Calculations on CoCu$_7$ (space group P-6m2, #187) (keeping the Cu$_7$Ag lattice) with BLYP yield a density of states within about 0.2 eV of the Fermi level of 0.724 states/eV per atom, a spin polarisation near the Fermi level of -55.61 % and a largest spin moment on one atom of 1.294 μB. With rVV10, we obtain for TiFe$_4$Ir (space group F-43m, #216) (uniaxial [001] strain of +2.4%) a density of states within about 0.2 eV of the Fermi level of 1.215 states/eV per atom, a spin polarisation near the Fermi level of -24.10 %, a largest spin moment on one atom of 1.865 μB, a magnetocrystalline anisotropy (positive for an easy axis) of -0.035 meV/atom, a magnetocrystalline anisotropy per volume (positive for an easy axis) of -0.435 MJ/m³ and an orbital moment of the most magnetic element of 0.095 μB. Calculations on Na$_2$CuSbS$_4$ (space group Amm2, #38) ((001)-plane biaxial strain: +1.5%) with PBEsol (remark: doubtful) yield a density of states within about 0.2 eV of the Fermi level of 0.675 states/eV per atom and an energy relative to the unstrained cell of 0.987 meV/atom. With GAM, we obtain for Co$_6$Cu$_2$FeNi (space group Amm2, #38) a density of states within about 0.2 eV of the Fermi level of 0.891 states/eV per atom, a spin polarisation near the Fermi level of -68.28 % and a largest spin moment on one atom of 2.763 μB. With vdW-DF-C09, we obtain for ordered LaCuAl$_{0.5}$In$_{0.5}$Ga$_2$ (space group Pmm2, #25) ((100)-plane biaxial strain: -1.5%) a density of states within about 0.2 eV of the Fermi level of 0.284 states/eV per atom. Calculations on Nb$_7$Ge (space group I4/mmm, #139) (uniaxial [110] strain of -3%) with PBEsol yield a density of states within about 0.2 eV of the Fermi level of 1.103 states/eV per atom, an energy relative to the unstrained cell of 5.646 meV/atom and a uniaxial stress, positive in tension of -3.138 GPa. With AM05, we obtain for CaRh$_3$Ge$_2$ (space group P6/mmm, #191) (uniaxial [0001] strain of -3%) (remark: doubtful: the k-mesh, or the interpolation on it, may be too coarse) a density of states within about 0.2 eV of the Fermi level of 0.320 states/eV per atom. Calculations on VNi$_2$Al (space group P4/mmm, #123) ((001)-plane biaxial strain: +2%) with HISS yield a density of states within about 0.2 eV of the Fermi level of 0.501 states/eV per atom, a mean Fermi velocity of 4.446 10⁵ m/s, an energy relative to the unstrained cell of 8.396 meV/atom and a mean in-plane stress, positive in tension of 5.763 GPa. With r²SCAN, we obtain for trititanium aluminide (space group Pm-3n, #223) (remark: doubtful) a density of states within about 0.2 eV of the Fermi level of 1.277 states/eV per atom. With AM05, we obtain for Ca$_2$Au$_4$GaGe$_3$ (space group P-4m2, #115) (remark: doubtful: the average over energy may be far from the value at the Fermi level itself, and can even change the other way) a density of states within about 0.2 eV of the Fermi level of 0.393 states/eV per atom. Calculations on Y$_2$CuZn$_4$Ga$_3$ (space group P-4m2, #115) with rev-vdW-DF2 yield a density of states within about 0.2 eV of the Fermi level of 0.347 states/eV per atom. With HSEsol, we obtain for lanthanum dicarbide (space group Fm-3m, #225) (keeping the LaN$_2$ lattice) a density of states within about 0.2 eV of the Fermi level of 0.669 states/eV per atom and a mean Fermi velocity of 6.792 10⁵ m/s.